DFT results

Formula, Symmetry, Case, Theory, Result
Cu2ZnGeTe3S, "Cm, No. 8", -, HSE06 + spin-orbit coupling, "undoped Seebeck coefficient (best conducting, 300 K) 111 μV/K; undoped Seebeck coefficient (best conducting, 600 K) 17 μV/K; undoped Seebeck coefficient (best conducting, 900 K) -4 μV/K; undoped Seebeck coefficient (second, 300 K) -181 μV/K; undoped Seebeck coefficient (second, 600 K) -78 μV/K; undoped Seebeck coefficient (second, 900 K) -40 μV/K"
tetradymite-type Sb2Te2Se, R-3m, electrons, HSE06 + spin-orbit coupling, Seebeck coefficient at 900 K (doping 1e+18 per cm³) -33 μV/K; Seebeck coefficient at 900 K (doping 1e+19 per cm³) -168 μV/K; Seebeck coefficient at 900 K (doping 1e+20 per cm³) -149 μV/K
Zn3In2Te6, R3, -, r²SCAN+rVV10, formation energy -0.5 eV/atom
Ga2TeSeS, "Cc, No. 9", at 300 K, r²SCAN+rVV10, median free path (heat carriers) 68 nm; median speed (heat carriers) 1.8 km/s; median lifetime (heat carriers) 33 ps